{"compound": "bare Cu(111) slab", "system": "reacted HNO3 (split into NO2 (on Cu) and OH (on Cu)), surface coverage 1.14 nm⁻²", "method": "r2SCAN on r2SCAN+rVV10 geometries", "remark": "other products may be lower", "work function of the adsorbate-covered surface [eV]": 4.94}
{"compound": "PtSSe (S-Pt-Se from the bottom) on PtS2 bilayer in AbC AbC stacking", "system": "bottom-up stacking notation, uppercase anions, strained into a commensurate 1×1 cell", "method": "r2SCAN+rVV10", "remark": "not checked against measurements", "calculated band gap Eg [eV]": 0.95}
{"compound": "wurtzite gallium nitride", "space_group": "P63mc, hexagonal", "system": "Li_Ga–O_N complex, net spin moment: 2 μB for charge +1, 1 μB for charge 0", "method": "DD-r2SCAN", "remark": "such values missed their lab check", "1D effective phonon energy ħΩ, charge +1, +1/0 CCD [meV]": 35, "E_rel (q = 0, from the q = +1 geometry) [eV]": 0.73, "Huang–Rhys factor for lattice relaxation after the charge-state change +1 → 0, evaluated in charge state 0": 15, "1D effective phonon energy ħΩ, charge 0, +1/0 CCD [meV]": 44}
{"compound": "fluorinated β-Ga2O3(010) with 11.6 F/nm²", "system": "ligand transfer F* + SiH4 → H* + SiH3F, which hands H to a top Ga atom (originally bonded to 3 F and 2 O), surface area of 1.37 nm² per cell", "method": "rev-vdW-DF2//r2SCAN+rVV10", "remark": "not checked against measurements; the surface is metastable, as it has a lower form", "adsorption energy E_ads prior to reaction, with negative values for exothermic adsorption [eV]": -0.53, "ΔE (separated reactants → separated products) [eV]": -0.33, "reaction energy with products still adsorbed, relative to the separated reactants [eV]": -0.95, "ΔE_des of the gaseous product [eV]": 0.62}
{"compound": "hydroxylated monoclinic ZrO2(-111) surface (4.5 bridging OH/nm²)", "system": "N atom (bonded to 3 F, and to Zr of the surface) of intact adsorbed NF3, surface coverage 0.75 nm⁻²", "method": "r2SCAN on r2SCAN+rVV10 geometries", "remark": "at best metastable, as a reacted form is lower; less sure, as electrons probably drifted into a level that the hole pulls down", "N Bader charge (core-hole state, incl. hole charge) [e]": 0.48, "gain in QTAIM electron population of the adsorbate due to the core hole (exaggerates the charge transfer)": 0.50}
{"compound": "rock-salt ZnO co-doped with 16.7 at.% Na and 16.7 at.% Ga (cation basis)", "system": "cell and ions relaxed to zero stress, single Zn32Na8Ga8O48 SQS cell", "method": "DFT-PBEsol", "remark": "the same calculation in HSE06 missed its lab check", "calculated band gap Eg (counting any defect levels) [eV]": 1.11}
{"compound": "polar orthorhombic (Pca21) Hf0.25Zr0.75O2 with Ca on 3.12% of the cation sites and compensating vacancies on 1.56% of the O sites", "system": "stress-free, one quasi-random Zr24Hf7CaO63 cell", "method": "r2SCAN+rVV10", "remark": "not checked against measurements", "calculated band gap Eg (counting any defect levels) [eV]": 3.90}
{"compound": "V_O with 2 N substituting for 2 adjacent O, near the amorphous ZrO2/amorphous Al2O3 interface", "system": "0.1 Å from interface 1 on the amorphous Al2O3 side", "method": "TASK", "remark": "one site in one model; the defect moves or rebonds away from this site; includes a wider rearrangement of the stack; the same calculation in HSE06 missed its lab check", "0/-2 CTL referenced to the VBM of amorphous ZrO2 [eV]": 3.99}
{"compound": "the reactant complex of the gas-phase protolysis Ga(C2H5)3 + PH3 → Ga(C2H5)2(PH2) + C2H6", "system": "singlet", "method": "ωB97X-D3(BJ)", "d(Ga–C) for the bond broken by the reaction [Å]": 1.99, "bond order (Mayer) of the Ga–C bond broken on going from reactants to products": 0.99, "d(H–P) for the bond broken by the reaction [Å]": 1.41, "bond order (Mayer) of the H–P bond broken on going from reactants to products": 0.97, "separation of the gallium and phosphorus atoms between which the reaction forms a bond [Å]": 2.59, "Mayer bond order of the Ga–P bond formed in the reaction": 0.35}
{"compound": "gaseous W(vtms)(CO)4⁻", "system": "doublet, rearranged, anion of: tetracarbonyl(vinyltrimethylsilane)tungsten", "method": "ωB97X-D3(BJ)", "vibrational zero-point energy [eV]": 5.105}
{"compound": "second transition state in the aqueous cleavage of the Si-N bond of Si(NH2)(OH)2-NHSiH3 (a cluster model of silicon nitride) by F⁻ with NH4⁺", "system": "3 further explicit waters, etchant at 1 mol/L, its parts already together, associative path; at this point: H transfer", "method": "B3LYP-D4/C-PCM", "r(Si–N_leaving) [Å]": 1.882, "unsigned wavenumber of the imaginary mode [cm-1]": 1118}
{"compound": "a-Al2O3 with F coverage of 7.2 nm⁻²", "system": "Si atom (bonded to H and 3 Cl) of intact adsorbed SiHCl3, surface coverage 0.90 nm⁻²", "method": "r2SCAN on r2SCAN+rVV10 geometries", "remark": "one small patch, and a learned potential made the glass; the surface is metastable, as it has a lower form; at best metastable, as a reacted form is lower", "Bader effective charge of silicon in the ground state [e]": 2.81, "Si Bader charge (core-hole state, incl. hole charge) [e]": 2.16, "gain in QTAIM electron population of the adsorbate due to the core hole (exaggerates the charge transfer)": 0.07}
{"compound": "amorphous HfO2 surface model (OH coverage = 6.7 nm⁻²)", "system": "band of the bend of OH bonded to two Hf (mixed with the antisymmetric Hf-O stretch of OH bonded to two Hf; the 5th highest in wavenumber of 6 such; 3 modes per cell) at the reacting site before the step O-H* + O-HfCl3* → (O)2HfCl2* + HCl (earlier: HfCl4 binds at O-H and loses Cl as HCl), in-plane cell area of 1.2 nm²", "method": "r2SCAN+rVV10", "remark": "one small patch, and a learned potential made the glass", "contribution of the assigned motion to the band [%]": 72}
{"compound": "hexagonal lanthanum oxide", "space_group": "P-3m1, trigonal", "system": "C_La, net spin moment: 2 μB for charge +3, 1 μB for charge +2", "method": "HISS", "remark": "the same atoms are lower as another defect; such values missed their lab check", "E_rel (q = +3, from the q = +2 geometry) [eV]": 1.19, "Huang–Rhys factor for lattice relaxation after the charge-state change +2 → +3, evaluated in charge state +3": 43, "1D effective phonon energy ħΩ, charge +3, +3/+2 CCD [meV]": 23, "E_rel (q = +2, from the q = +3 geometry) [eV]": 1.30, "Huang–Rhys factor for lattice relaxation after the charge-state change +3 → +2, evaluated in charge state +2": 43, "1D effective phonon energy ħΩ, charge +2, +3/+2 CCD [meV]": 26}
{"compound": "reaction SiClF* → SiCl* + F* on Si-terminated ZrSi2(021) (axes c < a < b)", "method": "r2SCAN+rVV10//rev-vdW-DF2", "remark": "the same calculation in rev-vdW-DF2 missed its lab check", "forward activation barrier from the adsorbed reactant [eV]": 0.77}
{"compound": "amorphous In-Ga-O with In:Ga = 1:1", "system": "O atom (bonded to 3 In and 1 Ga at 1.88 to 2.32 Å), pristine structure from quench run 7", "method": "DFT-r2SCAN", "remark": "such values missed their lab check; a learned potential made the glass", "¹⁷O QCC (C_Q) [MHz]": -2.97, "electric field gradient asymmetry parameter": 0.48}